DFT results

At the GGA-PBEsol level, HfTiAu2 (P4mm) (-0.75% biaxial strain in the (001) plane) shows a lowest optical phonon at the zone centre (negative if imaginary) of 102.0 cm⁻¹.
At the MS0 level, trigonal BaCa2Mg6Sb6 (P-31m) (remark: doubtful: it includes the strain energy of another functional's geometry) shows an energy of formation of -0.8 eV per atom.
According to MACE-MPA-0 (machine-learned potential), cubic BaSrScSbO6 (F-43m) has an elastic Debye temperature of 549.3 K.
At the r2SCAN meta-GGA level, In2Te (Cmcm) (remark: without LO-TO splitting) shows a top optical phonon of 110 cm⁻¹.
At the GGA-PBEsol level, orthorhombic MgHg2Se2Te (Cmc2_1) shows an energy of formation of -0.5 eV per atom.
At the GW (G0W0 from r2SCAN) level, Zn2Si2PAs3 (C2) (+2% biaxial strain in the (001) plane) shows a calculated smallest direct gap of 1.748 eV.
According to r2SCAN meta-GGA, tetragonal CrNi2Ag (P4/mmm) (remark: without LO-TO splitting) has a top optical phonon of 304 cm⁻¹.
At the HSE06 hybrid DFT level, cubic MgYRhCu (F-43m) shows a calculated band gap of 0.0 eV.
At the PET-OMAD-S (machine-learned potential) level, tetragonal TaTi2Mo5 (I4/mmm) shows a volume of 16 Å³ per atom.
According to SevenNet-0 (machine-learned potential), tetragonal AuCd2GaTe4 (I-42m) has a volume of 34 Å³ per atom.
According to HSE06 hybrid DFT, zinc-blende BeSe (F-43m) (+1.12% shear strain between [001] and [110]) has a calculated smallest direct gap of 5.315 eV. In experiments on unstrained BeSe (zincblende, F-43m), the smallest direct gap is 5.5 eV (direct gap at zone centre).
At the MACE-MPA-0 (machine-learned potential) level, cubic NbCo4Al (F-43m) (-1.5% uniaxial strain along [001]) shows a volume of 12 Å³ per atom.
According to PET-MAD-S 1.6 (machine-learned potential), CaZn3Au4 (P4/mmm) has an elastic constant C44 of 14.80 GPa, a Poisson's ratio (Hill average) of 0.420, a longitudinal speed of sound in a polycrystal of 2.983 km/s, a transverse speed of sound in a polycrystal of 1.107 km/s and an elastic Debye temperature of 143.9 K.
At the HSE06 hybrid DFT level, cubic YRhPdIn (F-43m) shows a lowest optical phonon at the zone centre (negative if imaginary) of 93.97 cm⁻¹.
At the HSE06 hybrid DFT level, orthorhombic NaBO2 (Cmc2_1) shows a calculated smallest direct gap of 5.911 eV.
At the r2SCAN meta-GGA level, tetragonal AlZrIn6 (P4/mmm) (on the lattice of MgZrIn6) shows a mean distance to the nearest neighbour of 3.163 Å and a mean distance from the Al site to its 12 nearest neighbours of 3.180 Å.